Computed values

| formula | symmetry | system | functional | remark | result |
|---|---|---|---|---|---|
| TiNbWAl | #216 | - | PET-OMat-S (machine-learned potential) | - | polycrystalline longitudinal sound velocity 5.155 km s⁻¹; vt (polycrystal) 2.352 km s⁻¹; Debye temperature (elastic) 309.2 K |
| WNi5PtCu5 | Cm | - | EAM (force field) | doubtful: it relaxed to a cell whose proportions differ from the given one's by over 8% | bulk modulus K 164 GPa |
| NbW3Se8 | #25 | chlorine-for-selenium substitution (ClSe) (site 2 of 4), sublattice concentration 1/16 | PET-MAD-S 1.6 (machine-learned potential) | doubtful: it includes the strain energy of another functional's geometry | energy of substitution 0.43 eV |
| Mg2Co3Ga | #166 | neutral magnesium on the gallium site (MgGa), 24-site supercell | PBEsol+DMFT | - | largest lasting magnetic moment of any d shell in the paramagnetic regime 0.707 μ_B; largest instantaneous d-shell magnetic moment 1.500 μ_B |